First-principles data

[VASP (PBEsol with hybrid band edges)] 4H-SiC with aluminum and tin doping concentrations of 10^19.3 and 10^20 cm^-3, respectively, grown at 2175 °C, an anion share of 1 and a hydrogen pressure of 10^−1 bar (remark: hydrogen from H2 or its compound with the anion, whichever gives it the lower chemical potential): log₁₀ of the hole density in cm⁻³ = 16.97, acceptor ionisation energy = 0.354 eV, supersaturation expressed as a chemical potential difference = 1.11 eV
[DFT-r2SCAN] Ti2PbBaO6 (space group No. 160): ρ = 6.96 g cm⁻³, decomposition energy (negative if stable) = 6 meV atom⁻¹, E_coh = 6.08 eV per atom